Computed values

* bare (1̄11) surface of monoclinic ZrO₂, etch step *OH + *OH → *O + H2O(g) (H2O forming from OH and a neighbouring OH; once the site has reacted with 2 HCl), 1.33 nm² cell: ωB97M-V//r²SCAN+rVV10 (remark: not checked against measurements; a better way to the gas may need less; the initial surface may have a lower form) effective barrier including desorption, defined as the largest rise from any state to a later state 2.94 eV
* amorphous In-Ga-Zn oxide (In:Ga:Zn = 1:4:1), O atom (bonded to 1 In and 2 Ga; 2.68 Å from the defect) at an O vacancy (charge 0; the missing O was bonded to 3 Ga; nearest metals Ga at 1.5 Å, Ga at 1.6 Å, Ga at 2.6 Å, Ga at 3.5 Å and Zn at 3.5 Å): HSE06 on r²SCAN geometries (remark: such values missed their lab check; a learned potential made the glass) ¹⁷O quadrupole coupling C_Q (eQV_zz/h) 4.53 MHz
* α-cristobalite SiO2(101) with 4.9 single silanols per nm², band of the O-H stretch of hydrogen-bonded OH bonded to Si (the higher in wavenumber of 2 such; one mode per cell) at the reacting site after the step O-SiMe3* + ZrCp(NMe2)3 → O-Zr(C5H5)(NMe2)2* + SiMe3(NMe2) (earlier: SiMe3(NMe2) binds at O-H and loses NMe2 as HNMe2), 1.6 nm² cell: r²SCAN+rVV10 (remark: not checked against measurements; the product may have lower forms) surface-normal component of the infrared intensity per cell 17 km/mol
* cubic InP (F4̄3m, No. 216), V_P–Be_In center, in its lowest form at each charge: DD-r²SCAN minimum principal component of the elastic dipole tensor for q = 0 (positive = expansive) -19.7 eV, intermediate eigenvalue of the elastic dipole tensor in charge state 0 (positive for lattice expansion) -12.9 eV, largest eigenvalue of the defect force-dipole tensor at charge 0 (positive when the defect expands the lattice) -5.8 eV
* monoclinic HfO₂, W_Hf–S_O center, charge +1, spin 1/2, on the O site with 4 Hf at a mean 2.20 Å, about C1 symmetry, nucleus: Hf with 7 O at 2.05 to 2.24 Å, 3.42 Å from the atom with the most spin: r²SCAN on HSE06 geometries (remark: hardly checked against measurements for such a metal; the isotropic part lacks core polarization) isotropic component of the ¹⁷⁷Hf hyperfine tensor 24.1 MHz, axial part (A∥ − A_iso)/2 of the ¹⁷⁷Hf hyperfine tensor 0.85 MHz
* MoO₂F₂* → MoO₂F* + F* on Mo(110) precovered with 10.7 F/nm², 1.12 nm² cell: optB88-vdW//rev-vdW-DF2 (remark: the same calculation in rev-vdW-DF2 missed its lab check on clean surfaces' barriers; the layer rearranges into a higher form than its reference, and a lower one may exist; the layer has a lower arrangement that the search missed; the saddle has no imaginary mode on a rigid slab; an earlier saddle may be higher) forward barrier E_a,fwd, referenced to the adsorbed reactant 0.13 eV
* InAlP₂ (P4̄m2, No. 115), W_Al: HSE (remark: spin-orbit coupling matters here, and is left out; less sure for a partly filled d or f shell; a charge may not be stable) (+/2+) double donor level above the valence band 0.10 eV, (+/2+) double donor level below the conduction band 2.17 eV
* initially unpassivated GaN(101̄0) with hydrogen adsorbed to an areal density of 2.0 atoms/nm², reaction 1/2 H2(g) → H(surface), 0.99 nm² cell: HSE06//r²SCAN+rVV10 (remark: not checked against measurements) ΔE_r averaged over coverage from 0 to this value -0.95 eV